Calculated properties

Task: estimate the MACE-MPA-0 (machine-learned potential) result for Zn3HgSe4 [Cm].
Answer: volume 25.4 Å³/atom

Task: estimate the DFT (r2SCAN) result for InGa5PAs5 [P1].
Answer: volume 23.2 Å³/atom

Task: estimate the DFT-PBEsol result for SrCuGe [I41md].
Answer: volume 22.2 Å³/atom

Q: What does DFT-PBEsol give for the Nb-Co compound Nb8Co [I4/mmm]?
A: The volume is 16.7 Å³/atom.

Task: estimate the hybrid DFT (HSE06) result for CsK2HSe2O8 [Cm].
Answer: volume 18.0 Å³/atom

Q: What does MACE-MPA-0 (machine-learned potential) give for the lanthanum iridium tin antimonide LaIr2SnSb [P4/nmm]?
A: The volume is 22.1 Å³/atom.

Task: estimate the DFT (r2SCAN) result for Ac2SeSH2 [C2/m].
Answer: volume 21.2 Å³/atom

Q: What does PET-OMAD-S (machine-learned potential) give for the rhodium zinc antimonide Rh4Zn3Sb [I4/mmm]?
A: The volume is 13.9 Å³/atom.

Task: estimate the rVV10 result for gold(II) fluoride [Cmce].
Answer: volume 15.7 Å³/atom

Task: estimate the DFT (r2SCAN) result for the strontium copper osmium oxide Sr2CuOsO6 [I4/m].
Answer: volume 12.3 Å³/atom

Task: estimate the DFT-PBEsol result for the Pd-Ni-Sn compound PdNiSn4 [P21/c].
Answer: volume 20.7 Å³/atom

Q: What does DFT-PBEsol give for the V-Cr-Co-Rh compound VCr2CoRh4 [I4/mmm] (remark: doubtful)?
A: The volume is 12.5 Å³/atom.

Task: estimate the DFT (r2SCAN) result for the barium chromium copper fluoride Ba4CrCuF12 [C2/m].
Answer: volume 15.6 Å³/atom

Q: What does DFT (r2SCAN) give for Y3AgPd2Si2Ge [Amm2]?
A: The volume is 19.3 Å³/atom.

Task: estimate the optB88-vdW result for CsRbK2Na4Se4 [I4mm].
Answer: volume 30.4 Å³/atom

Q: What does DFT (LDA) give for Sn2Pb2GeSTe4 [Imm2]?
A: The volume is 29.2 Å³/atom.